formula, case, functional, N(E) within ~0.2 eV of E_F [states/eV per atom]
HfTaSe4, "ultrathin sheet, uniaxial ΔL/L_0 = -2% along the in-plane direction orthogonal to a shortest lattice vector", DFT (PBEsol), 0.374